DFT results

Compound  Space group  Functional  Net magnetic moment [μB per atom]
CrUBa₂O₆  Fm3̄m  PBEsol+U  0.40